Calculated properties

We ran SOGGA11 on monoclinic Sr<sub>2</sub>Y<sub>2</sub>Au<sub>2</sub>Se<sub>3</sub>S<sub>3</sub> (#6) (remark: doubtful: the cell and its end members may not have kept one structure) and found that its energy of mixing from SrYAuSe3 and SrYAuS3 in the P21/m structure is 21.66 meV/atom.